Calculated properties

1. Ti diffusion along the coincidence interface of Rh(111) with Al-terminated α-Al2O3(0001), matched at 3:1 surface cells, rotated by 30°, Al2O3 strained by -2.2% and -2.2%: RPBE (remark: the same calculation in r2SCAN missed its lab check; an idealized interface; the cell's two interfaces act on each other across the thin layer) E(substitutional Ti) − E(most stable Ti state there) 0.00 eV
2. Ti diffusion along the coincidence interface of Cu(111) with Ta-terminated WC-type TaN(0001), matched at 4:3 surface cells, rotated by 30°, TaN strained by -0.6% and -0.6%: DFT-PBEsol (remark: the same calculation in r2SCAN missed its lab check; an idealized interface) E(substitutional Ti) − E(most stable Ti state there) 0.00 eV, ΔE(Ti_Cu–V_Cu) vs. the lowest-energy Ti configuration there 0.59 eV
3. diffusion of Ti along the fcc Ir Σ5 (310)[001] symmetric tilt GB: RPBE (remark: the same calculation in r2SCAN missed its lab check) E(substitutional Ti) − E(most stable Ti state there) 0.00 eV, ΔE(Ti_Ir–V_Ir) vs. the lowest-energy Ti configuration there 1.26 eV, energy penalty for Ti as an interstitial or interstitialcy relative to its most stable state there 1.35 eV